Calculated properties

crystal, symmetry, system, theory, result
Ni4Ag5Cu, P4/mmm, -, DFT (r2SCAN), volume per atom 13.9 Å³ per atom
GeC, P3m1, at p = 4 GPa, hybrid DFT (HSE06), unit-cell edge length a 3.202 Å; unit-cell parameter c 36.67 Å; density 6.045 g/cc; average nearest-neighbor distance 1.961 Å; shortest Ge–neighbor distance in the first coordination shell 1.960 Å; longest Ge–X distance (X = first-shell neighbor) 1.970 Å
In2B2PAsSb2, Amm2, -, MS1, formation energy from the elements 0.23 eV per atom
tetragonal CHN, -, at p = 2 GPa, optB86b-vdW, electron band mass 1.36 mₑ